Compound, System, Method, Remark, Result
bare Ru(0001), "reaction Ni(dmap)2 → Ni(dmap)* + dmap* (Ni(dmap)2 = bis(1-dimethylamino-2-propoxo)nickel), 1.57 nm² cell", RPBE//r2SCAN+rVV10, r2SCAN+rVV10 missed its lab check on barriers; the saddle may be that of another motion, transition-state energy (relative to the separated reactants) -0.07 eV
clean (110) surface of molybdenum, "MoCl5 adsorbed on a full inhibitor layer of (dimethylamino)dimethyl(octyl)silane (bound by SiMe2(nOct)(NMe2) → SiC12H28N* + ½ H2; 2.6 per nm²), less one molecule per cell,, 1.54 nm² cell, gas at 10 Pa", transition-state theory on rev-vdW-DF2//r2SCAN+rVV10, "not checked against measurements; the inhibitors move aside, over an unknown barrier; with estimated vibrations", "log10 of the equilibrium fractional coverage by the intact molecule, ignoring reactions (400 °C) 0.0"